DFT results

amorphous InGaZnO4, Zn atom (neighbours O at 1.97, 2.09, 2.13 and 2.16 Å; H at 1.65 Å; nearest metal Zn at 3.03 Å; 1.65 Å from the defect) at an O vacancy holding one H (charge +1; as H on metal; the missing O was bonded to 2 Ga and 1 Zn; nearest metals Zn at 2.2 Å, Ga at 2.2 Å, Ga at 2.4 Å, Zn at 2.8 Å and Ga at 3.2 Å) by r²SCAN (remark: such values missed their lab check; a learned potential made the glass) -> nuclear quadrupole coupling constant C_Q of ⁶⁷Zn -7.8 MHz, quadrupolar asymmetry 0.42